First-principles data

When V_O defect in amorphous In-Ti oxide, In/Ti = 5/1 is calculated with r2SCAN meta-GGA (remark: a learned potential made the glass; probably too shallow; leaves out levels buried in the valence band; some of its traps are shallow in r2SCAN, and may ionise in a larger cell), the standard deviation over sites of the occupied Kohn-Sham defect level, charge 0 is 0.34 eV. We ran r2SCAN meta-GGA on an O vacancy filled by one H in amorphous In-Ga-Sn oxide, In:Ga:Sn atomic ratio 1:1:1 (remark: a learned potential made the glass; not checked against measurements; leaves out levels buried in the valence band; some of its traps are shallow in r2SCAN, and may ionise in a larger cell) and found that its standard deviation over sites of the occupied Kohn-Sham defect level, charge -1 is 0.49 eV. When interstitial H in amorphous Ga-Sn-Zn-O with an Ga:Sn:Zn atomic ratio of 1:2:4 is calculated with r2SCAN meta-GGA (remark: a learned potential made the glass; not checked against measurements; leaves out levels buried in the valence band), the SD of the filled KS defect eigenvalue over sites, q = -1, OH plus trapped electron pair is 0.19 eV. When an O vacancy filled by one H in amorphous In-Sn-Zn oxide, In:Sn:Zn atomic ratio 4:1:1 is calculated with DD-PBE0 (remark: a learned potential made the glass; not checked against measurements; leaves out levels buried in the valence band; some of its traps are shallow in r2SCAN, and may ionise in a larger cell), the standard deviation over sites of the occupied Kohn-Sham defect level, charge -1 is 0.61 eV.